Calculated properties

Q: What does r2SCAN+rVV10 give for Cs2NaPt3IrTe6(0001) (space group R-3m) (remark: may be polar)?
A: The surface energy is 0.38 J/m².

Q: What does DFT (r2SCAN) give for Cs4VSe4 (space group P-43n)?
A: The density is 4.01 g/cm³, the energy above competing phases is -19 meV/atom and the cohesive energy is 3.26 eV/atom.

Task: estimate the hybrid DFT (HSE06) result for carbon diselenide (space group I-42d) (temperature: 300).
Answer: lattice thermal conductivity in its best direction at 300 K by the Boltzmann equation in HSE06 12.71 W/(m K), mean lattice thermal conductivity with one isotope of each element at 300 K by the Boltzmann equation in HSE06 12.02 W/(m K), share of the heat-carrying phonons' scattering that is by four-phonon collisions at 300 K by the Boltzmann equation in HSE06 4.0 %, free path beyond which half of the heat is carried at 300 K by the Boltzmann equation in HSE06 60.1 nm, lattice thermal conductivity along a at 300 K by the Boltzmann equation in HSE06 10.74 W/(m K) and lattice thermal conductivity along b at 300 K by the Boltzmann equation in HSE06 10.74 W/(m K)

Task: estimate the r2SCANh result for CdGa18P18S (space group P1).
Answer: calculated band gap 2.27 eV

Q: What does DFT (r2SCAN) give for CaTa3ON5(121) (space group Iba2)?
A: The surface energy is 1.43 J/m².

Task: estimate the DFT (r2SCAN) result for Be2CrTe3 (space group P2/m).
Answer: density 5.04 g/cm³ and cohesive energy 3.35 eV/atom

Task: estimate the r2SCAN+DMFT at 600 K with a fixed double counting result for FeCo2B3 (space group Cmcm) (double counting: fixed, bands: r2scan, kelvin: 600).
Answer: resistivity's change with a tenth of the assumed scattering rate 76 %

Task: estimate the hybrid DFT (HSE06) result for KN3H (space group P1).
Answer: calculated band gap 4.07 eV

Task: estimate the r2SCAN, quasi-harmonic to first order result for BaLaGaO4 (space group P212121).
Answer: mean linear thermal expansion at 300 K by r2SCAN 10.7 10⁻⁶/K, mean linear thermal expansion from 300 to 1000 K by r2SCAN 11.7 10⁻⁶/K, mean Grüneisen parameter at 300 K by r2SCAN 1.48 and thermal pressure coefficient at 300 K by r2SCAN 3.32 MPa/K

Task: estimate the DFT (PBEsol) result for HfTi2Nb3 (space group C2/m).
Answer: density 8.55 g/cm³, energy above competing phases 56 meV/atom and states at Fermi level 1.43 per eV per atom

Q: What does DFT (r2SCAN) give for ZnHfF6 (space group R-3) (remark: without LO-TO splitting)?
A: The highest zone-center phonon frequency is 652 cm⁻¹.

Task: estimate the r2SCAN+rVV10 result for Bi4O4I3Cl(010) (space group Amm2).
Answer: surface energy 0.60 J/m²